Calculated properties

We ran DFT (PBE) on SnZn7S4Se4 (#65) (remark: doubtful: it includes the strain energy of another functional's geometry) and found that its formation energy from the elements is -0.40 eV per atom.
We ran MACE-MPA-0 (machine-learned potential) on TaWAl (P-6m2) and found that its formation energy from the elements is 0.11 eV per atom.
When PtZrSi4 (#38) is calculated with DFT (r2SCAN) (remark: doubtful: it includes the strain energy of another functional's geometry), the formation energy from the elements is -0.19 eV per atom.
We ran DFT-LDA on Ga3Ge (#12) and found that its formation energy from the elements is 0.10 eV per atom.
When Zn3SSeTe (#156) is calculated with DFT (PBE), the formation energy from the elements is -0.61 eV per atom.
We ran DFT (PBE) on RbCuAlN2 (P-4m2) and found that its formation energy from the elements is -0.09 eV per atom.
We ran DFT (PBE) on LiYOS (#156) and found that its formation energy from the elements is -2.31 eV per atom.
When Ag3NiHo5 (#193) is calculated with DFT (PBE), the formation energy from the elements is -0.27 eV per atom.
When tetragonal perovskite barium metaplumbate is calculated with DFT (PBEsol), the formation energy from the elements is -1.82 eV per atom.
When ZrRu6Ge3Si3 (P-6m2) is calculated with DFT (PBEsol), the formation energy from the elements is -0.32 eV per atom.
We ran vdW-DF-C09 on Ge2SbScTe5 (#156) and found that its formation energy from the elements is -0.44 eV per atom.
When WV2TaCN3 (#156) is calculated with PBE+rVV10L (remark: doubtful: it includes the strain energy of another functional's geometry), the formation energy from the elements is -0.73 eV per atom.
We ran DFT (PBE) on AlSrLi3Te4 (#215) and found that its formation energy from the elements is -0.80 eV per atom.
We ran DFT (PBE) on ZrMoN2 (P-6m2) (remark: doubtful: it includes the strain energy of another functional's geometry) and found that its formation energy from the elements is -0.85 eV per atom.
When PbK2SiO4 (#47) is calculated with PBE+D3 (remark: doubtful: it includes the strain energy of another functional's geometry), the formation energy from the elements is -1.35 eV per atom.
We ran DFT-LDA on Li2BaSe2 (#139) and found that its formation energy from the elements is -1.69 eV per atom.
When MoWNb2Se8 (#44) is calculated with rev-vdW-DF2, the formation energy from the elements is -0.73 eV per atom.
We ran SevenNet-0 (machine-learned potential) on AlGaIn2O6 (#8) and found that its formation energy from the elements is -1.93 eV per atom.
We ran DFT (PBEsol) on Ti2ZrPb3O9 (#25) and found that its formation energy from the elements is -2.44 eV per atom.
When Ga12NiLu4 (#229) is calculated with DFT (PBE), the formation energy from the elements is -0.51 eV per atom.
When ordered InCl0.5Br0.5 (#123) is calculated with DFT (PBE), the formation energy from the elements is -0.75 eV per atom.
When ordered GeS0.5Se0.5 (#38) is calculated with rev-vdW-DF2, the formation energy from the elements is -0.28 eV per atom.
We ran DFT (PBE) on AlIn2P2Sb (#107) and found that its formation energy from the elements is -0.01 eV per atom.
When AsSbSeTe2 (#160) is calculated with MACE-MPA-0+D3(BJ) (machine-learned potential), the formation energy from the elements is -0.13 eV per atom.